ScCp3 adsorbed on Sc/Si-terminated ScSi(010) (axes c < a < b) by rev-vdW-DF2 (remark: an adsorbate's ring lies on the surface, and has nearly left its metal) -> ΔZPE_ads -0.08 eV, q<sub>Bader</sub>(ads) -1.03 e
Rh(acac)3* on Al/Rh-terminated RhAl(110), acac: acetylacetonate by rev-vdW-DF2 -> ΔZPE_ads -0.06 eV, q<sub>Bader</sub>(ads) -1.53 e, ΔWF on adsorption, 1.77 nm² per adsorbate -1.29 eV